{"compound": "Pt2GeSi (010) surface", "space_group": "P2_1/m, no. 11", "system": "slab thickness = 3.7 Å", "method": "PBE", "mean nearest-neighbor separation [angstrom]": 2.452, "film thickness measured between the outermost atomic centers [angstrom]": 3.026, "separation of the closest pair of atoms [angstrom]": 2.414}